{"compound": "tetragonal AsEu2Se", "space_group": "P4/mmm", "method": "r2SCAN+rVV10", "elongation of the equilibrium morphology": 1.01, "flatness of the equilibrium crystal shape": 1, "fraction of the Wulff shape covered by the predominant {hkl} family [%]": 67, "⟨γ⟩_Wulff [J m⁻²]": 0.69, "energy of formation of a 5 nm nanocrystal [eV per atom]": -1.714, "Wulff shape sphericity Ψ": 0.81}
{"compound": "delafossite CuEuO2", "method": "r2SCAN meta-GGA", "elongation of the equilibrium morphology": 1.77, "flatness of the equilibrium crystal shape": 1, "fraction of the Wulff shape covered by the predominant {hkl} family [%]": 96, "⟨γ⟩_Wulff [J m⁻²]": 0.66, "energy of formation of a 5 nm nanocrystal [eV per atom]": -2.068}